Calculated properties

Ca3CrN4 (space group Pnma) by DFT (r2SCAN) -> mass density 3.50 g/cm^3
Rb2Ti2Se5 (space group C2/c) by r2SCAN+rVV10 -> E_form -1.4 eV/atom
In4B6O15 (space group R3) by DFT (r2SCAN) -> hole eff. mass (ab plane) 5.2 mₑ, mh* (∥ c) 2.6 mₑ
KYGeCl6 (space group P-31c) by r2SCAN+rVV10 -> shortest Y–Cl distance 2.64 Å, shortest Ge–Cl distance 2.66 Å, shortest K–Cl distance 3.09 Å